r2SCAN gives NbVTi2O8 (space group C222) (on the lattice of NbWTi2O8) a total magnetic moment per atom of 0.17 μ_B/atom.

r2SCANh gives Ni2SiO4 (space group Fd-3m) a total magnetic moment per atom of 0.57 μ_B/atom.

PBEsol gives AgCrTe2 (space group Cm) (remark: not the ground state) a total magnetic moment per atom of 0.00 μ_B/atom.

HSE06 predicts that tetragonal BaMn2NdO5 (space group P4/mmm) has a total magnetic moment per atom of 1.33 μ_B/atom.